Crystal  Space group  Case  Functional  Remark  net magnetic moment μ [Bohr magnetons per atom]
FeGeMn  P6<sub>3</sub>/mmc  under an applied pressure of 9 GPa  r²SCAN  -  1.80
Co<sub>3</sub>Ti<sub>2</sub>Y  P4/mmm  using the YHf<sub>2</sub>Co<sub>3</sub> cell parameters  GGA-PBEsol  doubtful  0.27
dinickel silicide  P6<sub>3</sub>/mmc  using the Pt<sub>2</sub>Si cell parameters  r²SCAN  -  0.03
Mo2CrN  P63/mmc  -  GGA-PBEsol  -  0.26